DFT results

We ran DFT (r2SCAN) on one oxygen atom introduced into the amorphous Ru<sub>72</sub>B<sub>28</sub> structure (in the deepest energy well of each simulation box, averaged over boxes) (remark: a learned potential made the glass) and found that its distance from O to the nearest host atom is 1.61 Å and its coordination number of O is 4.